Calculated properties

triclinic Na4WO5 (space group P-1) by HSE -> computed minimum direct band gap 5.06 eV
orthorhombic KNiPO4 (space group Pna21) by r2SCAN+U -> computed minimum direct band gap 3.55 eV
stannite CuZn2GaSe4 (space group I-42m) by HSE -> computed minimum direct band gap 1.80 eV
orthorhombic Ba2ZnSb2 (space group Ibam) by HSEsol -> computed minimum direct band gap 0.93 eV, computed band gap with SOC 0.50 eV, ρ_calc 5.56 g/cm³, energy above the convex hull of competing phases -64 meV/atom